YZnPO in R-3m, +6.75% shear strain between [1-100] and [11-20] by PET-MAD-S 1.6+D3(BJ) (machine-learned potential) (remark: without LO-TO splitting) -> maximum zone-center phonon frequency (no LO-TO splitting) 465 cm-1
ordered KCl₀.₂I₀.₈ in Immm by DFT (PBEsol) (remark: without LO-TO splitting) -> maximum zone-center phonon frequency (no LO-TO splitting) 143 cm-1
ordered LuI₀.₅Cl₀.₅Br₂ in P1, at the lattice parameters of In₂IClBr₄ by r2SCAN+D3(BJ) (remark: without LO-TO splitting) -> maximum zone-center phonon frequency (no LO-TO splitting) 247 cm-1
Lu₃FeSb in P4/mmm, at the lattice parameters of La₃FeSb by DFT (r2SCAN) (remark: without LO-TO splitting) -> maximum zone-center phonon frequency (no LO-TO splitting) 156 cm-1
Ru₂Si in P6̄2m, at the lattice parameters of Co₂Si by DFT (PBEsol) (remark: without LO-TO splitting) -> maximum zone-center phonon frequency (no LO-TO splitting) 662 cm-1
Ra₂YMoO₆ in Fm3̄m, +1.5% biaxial strain parallel to (001) by PET-MAD-S 1.6 (machine-learned potential) (remark: without LO-TO splitting) -> maximum zone-center phonon frequency (no LO-TO splitting) 651 cm-1
MgTaZn₂ in Fm3̄m by DFT (PBEsol) (remark: without LO-TO splitting) -> maximum zone-center phonon frequency (no LO-TO splitting) 268 cm-1
TiPdSi in F4̄3m by DFT (r2SCAN) (remark: without LO-TO splitting) -> maximum zone-center phonon frequency (no LO-TO splitting) 288 cm-1
ordered Hg₀.₂Zn₀.₈Te in R3m, uniaxial strain ε = -1.5% along [11̄00] by MACE-MPA-0 (machine-learned potential) (remark: without LO-TO splitting) -> maximum zone-center phonon frequency (no LO-TO splitting) 178 cm-1
HgSnBiP in I2₁2₁2₁, at the lattice parameters of HgSnBiAs by DFT (r2SCAN) (remark: without LO-TO splitting) -> maximum zone-center phonon frequency (no LO-TO splitting) 265 cm-1
Hf₂Ru₃Sn in P3̄m1 by DFT (PBEsol) (remark: without LO-TO splitting) -> maximum zone-center phonon frequency (no LO-TO splitting) 226 cm-1
CrB4 in Immm, -1.6% biaxial strain in the (001) plane by PET-OMAD-S (machine-learned potential) (remark: without LO-TO splitting) -> maximum zone-center phonon frequency (no LO-TO splitting) 947 cm-1